Sr3NiBi3 (Cmce) was studied in DFT (PBE), where its lattice constant a equals 20.50 Å, its lattice constant b equals 6.957 Å and its lattice constant c equals 13.73 Å.
Hf2GeSiO8 (Cmm2) was studied in DFT (PBE), where its calculated smallest direct gap equals 2.606 eV.
Within DFT-LDA, As2SbTe2S (P-3m1) is found to have a calculated band gap of 0.00 eV.
SmFe3Al9 (C2/m) was studied in DFT (PBE), where its lattice constant a equals 5.057 Å, its lattice constant b equals 12.59 Å, its lattice constant c equals 6.696 Å and its β of the conventional cell equals 111.3 °.
Within PBE+D3(BJ), vacancy-ordered double perovskite Cs2SnCl6 ((110) in-plane biaxial strain of -3%) is found to have a mean electron mass of 0.65 electron masses.
Within r2SCAN meta-GGA, HfTa2WC4 (R3m) is found to have an energy of formation of -0.63 eV per atom.
ZnSiN2 (R-3m) (+5.4% [0001]/[11-20] shear strain) was studied in r2SCAN meta-GGA, where its mean distance to the nearest neighbour equals 1.963 Å, its shortest distance from Si to its first shell of neighbours equals 1.912 Å and its longest distance from Si to its first shell of neighbours equals 1.916 Å.
Within DFT-LDA, CdZnSe2 (P3m1) is found to have a volume of 24.8 Å³ per atom.
AuAg2Bi2 (Cmce) ((100) in-plane biaxial strain of +1.2%) was studied in r2SCAN meta-GGA, where its calculated band gap equals 0.00 eV.
CdPbO2 (P4mm) (pressure: 6 GPa) was studied in DFT (PBE), where its mean electron mass equals 0.59 electron masses.
Ge2Ga2Te5 (R3m) (+1.5% biaxial strain in the (0001) plane, other dimensions held) was studied in DFT-LDA (remark: doubtful), where its density of states within about 0.2 eV of the Fermi level equals 0.274 states/eV per atom.
Zn6SeTe5 (P3m1) was studied in MACE-MPA-0 (machine-learned potential), where its volume equals 28.9 Å³ per atom.
Mn2OSe (R-3m) was studied in DFT (PBE), where its density of states within about 0.2 eV of the Fermi level equals 0.454 states/eV per atom, its mean Fermi velocity equals 3.682 10⁵ m/s, its spin polarisation near the Fermi level equals 6.04 % and its largest spin moment on one atom equals 3.781 μB.
Within DFT (PBEsol), CsAgF3 perovskite (I4/mcm) (+2.25% uniaxial strain along [110]) is found to have a density of states within about 0.2 eV of the Fermi level of 0.204 states/eV per atom.
Within DFT (PBEsol), HfTiO4 (C2/m) (+1.5% strain applied along the [010] axis) (remark: doubtful) is found to have a hole mass (harmonic mean over directions) of 1.780 m_e.
Within DFT (PBE), Cu2TlInSe4 (I-4) (-1.2% strain applied along the [001] axis) is found to have an energy relative to the unstrained cell of 0.413 meV/atom and a uniaxial stress, positive in tension of -0.378 GPa.
SiO2 (Cmcm) (+0.5% biaxial strain in the (100) plane) was studied in PET-OMAD-S (machine-learned potential), where its energy relative to the unstrained cell equals 0.191 meV/atom and its mean in-plane stress, positive in tension equals 0.309 GPa.
Within TPSS, AlB3N2P2 (Cm) is found to have a calculated band gap of 0.86 eV.
Within LDA (VWN), SnO (Pmn2_1) (pressure: 1 GPa) is found to have a calculated smallest direct gap of 1.911 eV. As measured, SnO (P4/nmm) at ambient pressure has a smallest direct gap of 2.27 eV.
Within DFT (PBE), a 2D slab of ZrMoS4 (biaxially strained in plane by +3.6%) is found to have an energy relative to the unstrained cell of 32.06 meV/atom and a mean in-plane stress, positive in tension of 4.013 N/m.
A 2D slab of TiSnS4 (biaxially strained in plane by +3%) was studied in DFT-LDA, where its calculated smallest direct gap equals 0.531 eV.
Within PET-OMat-S (machine-learned potential), AgCu2Al (Fm-3m) is found to have a shear modulus (Hill average) of 24.26 GPa, a Young's modulus (Hill average) of 68.12 GPa, an elastic constant C11 of 123.1 GPa, an elastic constant C12 of 115.6 GPa, an elastic constant C44 of 63.91 GPa and a Poisson's ratio (Hill average) of 0.404.
cubic perovskite NaTaO3 was studied in r2SCAN meta-GGA (remark: doubtful), where its hole mass (harmonic mean over directions) equals 1.589 m_e.
HfZrN2 (Fdd2) was studied in r2SCAN meta-GGA (remark: doubtful: it includes the strain energy of another functional's geometry), where its energy relative to the P-6m2 order equals 0.945 meV/atom.